First-principles data

NdRuO3 (Pnma); r²SCAN; mass per unit volume: 7.97 g/cm³
RbScHf2Se6 (P-31m); r2SCAN+rVV10; mass per unit volume: 5.07 g/cm³; energy above the convex hull of competing phases: -6 meV/atom; E_coh: 5.16 eV per atom
Ti3TaO3N (P-62m); r²SCAN; mass per unit volume: 7.62 g/cm³; energy above the convex hull of competing phases: 57 meV/atom; E_coh: 6.84 eV per atom; N(EF): 0.10 per eV per atom
CsRbBa2Hf2Ta2O12 (Amm2); r²SCAN; mass per unit volume: 7.62 g/cm³; energy above the convex hull of competing phases: 50 meV/atom; E_coh: 6.63 eV per atom
monoclinic Gd2MoO6; r2SCAN+rVV10; mass per unit volume: 7.16 g/cm³; energy above the convex hull of competing phases: -58 meV/atom; E_coh: 6.72 eV per atom
AlSi2C2N (Cmc21); r2SCAN+rVV10; mass per unit volume: 3.24 g/cm³; energy above the convex hull of competing phases: 85 meV/atom; E_coh: 6.29 eV per atom
AlPaBr6Cl2 (C2); r²SCAN; mass per unit volume: 3.70 g/cm³; energy above the convex hull of competing phases: 32 meV/atom; E_coh: 3.63 eV per atom
Ba2Ca2LaFe5O13 (Ima2); r2SCAN+U; mass per unit volume: 5.37 g/cm³; energy above the convex hull of competing phases: 9 meV/atom
MnGeO3 ilmenite; r2SCAN+U; mass per unit volume: 5.57 g/cm³; energy above the convex hull of competing phases: -11 meV/atom [expt.: MnGeO3 (orthopyroxene, Pbca): density = 4.777 g/cm³ (calculated from lattice constants, X-ray diffraction)]
Sr4LaSbTe2Se2 (R3m); r2SCAN+rVV10; mass per unit volume: 4.99 g/cm³; energy above the convex hull of competing phases: 44 meV/atom; E_coh: 4.55 eV per atom
Al3Si11C10N4 (P-4m2); GGA-PBEsol; mass per unit volume: 3.27 g/cm³; energy above the convex hull of competing phases: 42 meV/atom; N(EF): 0.06 per eV per atom
BeSiN2 (I-42d); r²SCAN; mass per unit volume: 3.13 g/cm³; E_coh: 5.88 eV per atom [expt.: BeSiN2 (wurtzite, P63mc): density = 3.24 g/cm³ (calculated from lattice parameters, X-ray)]
Sc4Ta4SiC6 (P2/m); r²SCAN; mass per unit volume: 8.04 g/cm³; energy above the convex hull of competing phases: 83 meV/atom; E_coh: 7.27 eV per atom; N(EF): 0.24 per eV per atom
Ti4Pt2B9 (P3m1); r²SCAN; mass per unit volume: 7.91 g/cm³; energy above the convex hull of competing phases: 67 meV/atom; E_coh: 6.60 eV per atom; N(EF): 0.18 per eV per atom
CaV2O4 (Fddd); r2SCAN+U; mass per unit volume: 4.07 g/cm³; energy above the convex hull of competing phases: 77 meV/atom
Ta17Se3S4 (C2/m); r2SCAN+rVV10; mass per unit volume: 13.46 g/cm³; energy above the convex hull of competing phases: 58 meV/atom; E_coh: 7.28 eV per atom; N(EF): 0.52 per eV per atom
Hf2BO (R-3m); r²SCAN; mass per unit volume: 12.32 g/cm³; energy above the convex hull of competing phases: 125 meV/atom; E_coh: 7.16 eV per atom; N(EF): 0.28 per eV per atom
KSc2Ta3O2N3 (P3m1); r²SCAN; mass per unit volume: 9.15 g/cm³; energy above the convex hull of competing phases: 84 meV/atom; E_coh: 6.76 eV per atom; N(EF): 0.18 per eV per atom
Er2O2S (P-3m1); r²SCAN; mass per unit volume: 8.39 g/cm³ [expt.: density = 8.16 g/cm³ (X-ray)]
GaZr2SiTe2 (P-4m2); r²SCAN; mass per unit volume: 6.30 g/cm³; energy above the convex hull of competing phases: 60 meV/atom; E_coh: 4.73 eV per atom; N(EF): 0.24 per eV per atom
NaAg16Hg6TcSi8O32 (C2); r²SCAN; mass per unit volume: 6.92 g/cm³; energy above the convex hull of competing phases: 134 meV/atom; E_coh: 4.17 eV per atom
Al6AsP5 (Cm); r2SCAN+rVV10; mass per unit volume: 2.60 g/cm³; energy above the convex hull of competing phases: 2 meV/atom; E_coh: 4.31 eV per atom
Sb (Cmce), no spin; r2SCAN+rVV10; mass per unit volume: 6.34 g/cm³; E_coh: 2.76 eV per atom; N(EF): 0.087 per eV per atom [expt.: Sb (R-3m): density = 6691 kg/m³ (293 K), cohesive energy = 63 kcal/mol (atomisation enthalpy at 300 K)]
Mg6NiFeO8 (I4/mmm); r2SCAN+U; mass per unit volume: 4.29 g/cm³; energy above the convex hull of competing phases: 15 meV/atom